crystal & space group & method & result \\
\hline
Ta$_{2}$Co$_{2}$RuIrZn$_{2}$ & P-4m2 & DFT (r2SCAN) & modulus of rigidity (G) 79.3 GPa; modulus of elasticity 213 GPa; Poisson's ratio 0.34; ρ 13.5 g/cm3; B 222 GPa; Ranganathan–Ostoja-Starzewski anisotropy index 1.6 \\
CsNaCdSe$_{2}$ & I-4m2 & r²SCAN+rVV10 shifted to the HSE06 gap & long-wavelength refractive index 2.21; ε$_{inf}$ 4.89; refractive index at a wavelength of 589 nm 2.41; zero-frequency electronic birefringence Δn(0) 0.020; 589 nm birefringence 0.018; photon energy hν at the 1 per micron onset of direct absorption 2.34 eV \\
KNpSnBr6 & P-31c & r²SCAN+rVV10 shifted to the HSE06 gap & photon energy hν at the 1 per micron onset of direct absorption 4.76 eV; calculated energy difference ΔE (absorption onset minus band gap) 1.03 eV; photon energy hν at the 10 per micron onset of direct absorption 5.01 eV; direct-transition absorption coefficient α(589 nm) 0.00 per μm; ideal solar cell efficiency for a 0.5 μm thick absorber with direct absorption only 0.0 % \\
Cs$_{2}$NpI$_{2}$Br$_{4}$ & I4/mmm & r²SCAN+U & net spin moment 0.00 μ_B/atom \\
BaMgMnTe$_{3}$ & Cmcm & r²SCAN+rVV10 shifted to the HSE06 gap & n (E ∥ a, λ = 589 nm) 2.96; RI at 589 nm (along b) 2.90; refractive index along the c axis at 589 nm 3.04 \\
CaPdO$_{3}$ & Cmcm & DFT (r2SCAN) & first-order pressure coefficient of the electronic gap 7.9 meV/GPa; calculated band-gap deformation potential dE_g/d ln V -1.26 eV; calculated hydrostatic deformation potential of the lowest direct gap (dE/d ln V) -1.69 eV; B 160 GPa \\
Gd$_{6}$NiCl$_{10}$ & P-1 & r²SCAN+rVV10 shifted to the HSE06 gap & calculated energy difference ΔE (absorption onset minus band gap) 0.15 eV; photon energy hν at the 10 per micron onset of direct absorption 1.21 eV; direct-transition absorption coefficient α(589 nm) 12 per μm; ideal solar cell efficiency for a 0.5 μm thick absorber with direct absorption only 25.3 % \\
Au1 La4 Se1 Te2 & P2/m, no. 10 & r²SCAN+rVV10 & bulk modulus B 62 GPa \\
Nb4C2BiAs & P-6m2 & DFT (r2SCAN) & minimum niobium–carbon bond distance d$_{min}$ 2.20 Å; minimum niobium–arsenic bond distance d$_{min}$ 2.67 Å; minimum niobium–bismuth bond distance d$_{min}$ 3.02 Å \\
YPSe$_{3}$S & P-1 & r²SCAN+rVV10 shifted to the HSE06 gap & principal refractive index at 589 nm (axis inclined 19° to c) 2.57; refractive index for 589 nm light polarised at an angle of 13° to the b-axis 2.59; refractive index at 589 nm in a direction 20° from the a axis 2.78 \\
Cu$_{2}$WS$_{4}$ & P-42m & r²SCAN+rVV10 & V$_{zz}$ at the Cu nucleus 1.69 ×10²¹ V/m²; EFG asymmetry parameter η at the Cu site 0.92; magnitude of C$_{Q}$(Cu) 8.96 MHz; highest nuclear quadrupole resonance frequency of copper 5.08 MHz; V$_{zz}$ at the W nucleus 7.56 ×10²¹ V/m²; EFG asymmetry parameter η at the W site 0.00 \\
SrAg$_{3}$Se$_{3}$ & R-3 & r²SCAN+rVV10 & CIELAB lightness L* 43; redness (a*) -3; b* value -14; C* (CIELAB color) 14 \\
C$_{17}$H$_{11}$N$_{3}$ & P-1 & r²SCAN+rVV10 & hole effective mass m$_{h}$* at 9° from [010] 3.2 m₀; hole effective mass at 20 degrees from the direction perpendicular to the ab plane 9.8 m₀; m$_{h}$* (25° from a) 31 m₀ \\
CoNi$_{2}$Zn$_{3}$ & Cmmm & DFT (r2SCAN) & maximum ρλ over the transport axes 15.8 ×10⁻¹⁶ Ω m²; degree of spin polarization of the current 62 % \\
NaNd$_{2}$OsO$_{6}$ & P2$_{1}$/c & DFT (r2SCAN) & electron band mass 4.30 m₀ \\
BiFeSe & Pbca & DFT (r2SCAN) & N_3d(E$_{F}$) of Fe in states/(eV·Fe atom) 0.80; N_6s(E$_{F}$) of Bi in states/(eV·Bi atom) 0.022; N_6p(E$_{F}$) of Bi in states/(eV·Bi atom) 0.48; N_4p(E$_{F}$) of Se in states/(eV·Se atom) 0.17 \\
Y$_{4}$PdSn$_{3}$ & Pmm2 & DFT (r2SCAN) & V$_{zz}$ at the Pd nucleus 6.09 ×10²¹ V/m²; EFG asymmetry parameter η at the Pd site 0.14; magnitude of C$_{Q}$(Pd) 97.2 MHz; highest nuclear quadrupole resonance frequency of palladium 29.0 MHz \\
KAgO & I4/mmm & DFT (r2SCAN) & K 3p orbital occupancy per atom 5.9; centroid of the occupied K 3p PDOS (E$_{VBM}$ = 0) -12.86 eV; Ag 4d orbital occupancy per atom 9.6; centroid of the occupied Ag 4d PDOS (E$_{VBM}$ = 0) -3.27 eV; O 2p orbital occupancy per atom 5.2; centroid of the occupied O 2p PDOS (E$_{VBM}$ = 0) -2.05 eV \\
GdNi(SO$_{4}$)(OH)$_{3}$ & Pnma & r²SCAN+U & Gd 5d orbital occupancy per atom 1.1; centroid of the occupied Gd 5d PDOS (E$_{VBM}$ = 0) -3.96 eV; Gd 4f orbital occupancy per atom 7.1; centroid of the occupied Gd 4f PDOS (E$_{VBM}$ = 0) -3.12 eV; Ni 3d orbital occupancy per atom 8.2; centroid of the occupied Ni 3d PDOS (E$_{VBM}$ = 0) -2.25 eV \\
La$_{2}$Zn$_{4}$SnGe$_{3}$ & P-4m2 & DFT (r2SCAN) & reflectance at 450 nm 58 %; reflectance at 550 nm 60 %; reflectance at 633 nm 60 %; reflectance at 650 nm 61 % \\
WMn$_{3}$Ni$_{12}$ & P4/mmm & DFT (r2SCAN) & mean atomic volume 11.3 Å^3/atom \\
LaTeCl & P4/nmm & r²SCAN+rVV10 shifted to the HSE06 gap & calculated energy difference ΔE (absorption onset minus band gap) 0.58 eV; photon energy hν at the 10 per micron onset of direct absorption 2.80 eV; direct-transition absorption coefficient α(589 nm) 1.6 per μm; ideal solar cell efficiency for a 0.5 μm thick absorber with direct absorption only 18.9 % \\
Ba$_{5}$AlRh$_{2}$O$_{11}$ & Pnma & DFT (r2SCAN) & hull distance 0.0 meV/atom; cohesive energy E$_{c}$ 5.34 eV/atom; ρ 6.09 g/cm3 \\
T′-La$_{2}$CuO$_{4}$ & I4/mmm & DFT (r2SCAN) & net spin moment 0.00 μ_B/atom \\